Simulation summary

According to RPBE + a wind-force scattering model, the hop of a single Ge impurity into an adjacent Al vacancy in aluminum in Fm-3m (migration path of 2.83 Å, initial-to-final site vector (0, 0.5, 0.5) in crystal coordinates) (remark: the same calculation in r2SCAN missed its lab check) has an electron-wind coefficient K = Z*_wind ρ for current along the jump (negative for a push along the electron flow) of -301 μΩ cm. At the LAK + a wind-force scattering model level, the jump of one solute Ge atom into a neighboring Ru vacancy in Ru in P63/mmc (2.7 Å jump with fractional vector 1, 1, 0) (remark: the same calculation in r2SCAN missed its lab check; its sign is often wrong in transition metals) shows an electron-wind coefficient K = Z*_wind ρ for current along the jump (negative for a push along the electron flow) of 87 μΩ cm. According to LAK + a wind-force scattering model, the hop of a single Pd impurity into an adjacent Au vacancy in gold in Fm-3m (migration path of 2.92 Å, initial-to-final site vector (0, 0.5, 0.5) in crystal coordinates) (remark: the same calculation in r2SCAN missed its lab check) has an electron-wind coefficient K = Z*_wind ρ for current along the jump (negative for a push along the electron flow) of -55 μΩ cm. According to LAK + a wind-force scattering model, the hop of a single Ir impurity into an adjacent W vacancy in tungsten in Im-3m (migration path of 2.74 Å, initial-to-final site vector (0.5, 0.5, 0.5) in crystal coordinates) (remark: the same calculation in r2SCAN missed its lab check; its sign is often wrong in transition metals) has an electron-wind coefficient K = Z*_wind ρ for current along the jump (negative for a push along the electron flow) of -613 μΩ cm.